[HSE06-D3(BJ)//r2SCAN+rVV10] bare α-Al2O3(0001), reaction Al(CH3COO)* + CH3COOH(g) → Al(CH3COO)2* + H* (on O) at a top Al atom (originally bonded to 3 O), 1.37 nm² cell (remark: not checked against measurements): ΔE of ligand uptake = -3.51 eV